DFT results

Compound; Space group; Functional; Result
cesium hexafluoroaurate(V); F-43m; DFT-r2SCAN; "density 3.90 g/cm³; energy relative to competing phases 31 meV/atom; cohesive energy per atom 2.86 eV/atom"
KCrPO4; Fdd2; r2SCAN+U+rVV10; density 3.55 g/cm³
SrAlSiH; P3m1; DFT-r2SCAN; "density 3.12 g/cm³; energy relative to competing phases -54 meV/atom; cohesive energy per atom 3.62 eV/atom"
Na3CoFeO5; C2; DFT-r2SCAN; "density 3.24 g/cm³; energy relative to competing phases 162 meV/atom; cohesive energy per atom 4.16 eV/atom"
ScNbO4; P-1; DFT-r2SCAN; "density 5.08 g/cm³; cohesive energy per atom 6.99 eV/atom"
Cs2MnBrCl4; P4/mmm; r2SCAN+U+rVV10; "density 3.30 g/cm³; energy relative to competing phases 53 meV/atom"
InTeF7; P1; r2SCAN+rVV10; "density 5.11 g/cm³; energy relative to competing phases 81 meV/atom; cohesive energy per atom 3.71 eV/atom"
CsCl-type MnHg; -; DFT-r2SCAN; "density 11.62 g/cm³; energy relative to competing phases 41 meV/atom; cohesive energy per atom 1.80 eV/atom; density of states at the Fermi level 0.46 per eV per atom"
lithium zinc arsenide (LiZn4As3); R-3m; DFT-r2SCAN; "density 5.38 g/cm³; energy relative to competing phases 29 meV/atom; cohesive energy per atom 2.35 eV/atom"
K2CrS2F4; C2/m; r2SCAN+rVV10; "density 2.80 g/cm³; energy relative to competing phases 105 meV/atom; cohesive energy per atom 4.04 eV/atom"
zinc manganese palladium oxide (Zn2MnPd2O8); C2/m; r2SCAN+rVV10; "density 6.25 g/cm³; energy relative to competing phases 42 meV/atom; cohesive energy per atom 4.18 eV/atom"
yttrium ruthenate; Fd-3m; DFT-r2SCAN; "density 6.25 g/cm³; energy relative to competing phases -19 meV/atom; cohesive energy per atom 6.16 eV/atom"